Task: estimate the PBEsol result for the lithium rhenium oxide Li2ReO3 in R-3c (remark: not the ground state).
Answer: magnetization M 0.1 μB per atom

Q: What does PET-OMat-S (machine-learned potential) give for the titanium germanide TiGe in P213?
A: The cell volume per atom is 16 Å3/atom.

Task: estimate the DD-RSH-CAM result for C6H14N4O4Te2 in P-1 (pressurized to 0.5 GPa).
Answer: calculated bandgap energy 4.1 eV

Q: What does LDA give for Mg4HgPbSe4Te2 in Cm ((010) biaxial strain, ε = -3%)?
A: The hole conductivity effective mass (directional harmonic mean) is 1.310 m0.

Q: What does WC give for ScAl6GaAs8 in P3m1 (remark: doubtful: it includes the strain energy of another functional's geometry)?
A: The heat of formation is -0.5 eV atom⁻¹.

Task: estimate the PBEsol result for the niobium molybdenum fluoride NbMoF6 in Fm-3m.
Answer: cell volume per atom 17 Å3/atom

Task: estimate the mBJ result for scandium pyrogermanate in C2/c.
Answer: effective mass of electrons 3.23 m0

Task: estimate the PET-OMat-S (machine-learned potential) result for MnCo4Ga3 in Pmmm.
Answer: cell volume per atom 12 Å3/atom

Q: What does TPSS give for Mg2SnSiN4 in I-42m (pressurized to 3 GPa)?
A: The calculated direct gap Eg,dir is 1.919 eV.

Task: estimate the r2SCAN+D3(BJ) result for C4H12Si in Pnma (at 8 GPa).
Answer: cell volume per atom 6 Å3/atom

Q: What does TASK give for the manganese phosphide Mn3P4 in Immm?
A: The magnetization M is 1.3 μB per atom.

Q: What does PET-OMat-S (machine-learned potential) give for Cd6ZnS2Se5 in R3m ((0001) biaxial strain, ε = -1.2%)?
A: The cell volume per atom is 27 Å3/atom.